| Crystal | Space group | Case | Functional | Average volume per atom [Å3/atom] |
|---|---|---|---|---|
| CrFeO3 | R32 | +0.75% biaxial strain in the (11-20) plane | rigid-ion Morse (force field) | 10 |